Task: estimate the r2SCAN+rVV10 result for Rb2NiPt2Se4 (space group Fmmm).
Answer: mean atoms-in-molecules (AIM) charge on Rb 0.81 e, mean atoms-in-molecules (AIM) charge on Ni 0.37 e, mean atoms-in-molecules (AIM) charge on Pt -0.11 e and mean atoms-in-molecules (AIM) charge on Se -0.44 e

Q: What does r2SCAN+rVV10 give for tetragonal SrAc$_2$S$_4$ (space group I$\bar{4}$2d)?
A: The mean atoms-in-molecules (AIM) charge on Sr is 1.52 e, the mean atoms-in-molecules (AIM) charge on Ac is 2.05 e and the mean atoms-in-molecules (AIM) charge on S is -1.41 e.